Simulation summary

## Ta3SbO10 (space group Amm2)
PBE results
remark: doubtful
effective mass of electrons: 1.18 m_0

## In3Co (space group P42/mnm)
SCAN results
N(E) within ~0.4 eV of EF: 0.395 states/eV per atom

## Fe2SSe (space group P-6m2), at 6 GPa
PBEsol results
N(E) within ~0.2 eV of EF: 0.941 states/eV per atom
mean Fermi velocity ⟨vF⟩: 2.683 10⁵ m/s

## Pb2TeS (space group P4/mmm), +5.4% shear strain between [110] and [001]
PBE results
remark: without LO-TO splitting
highest phonon wavenumber at q = 0 (without LO–TO splitting): 89 cm^-1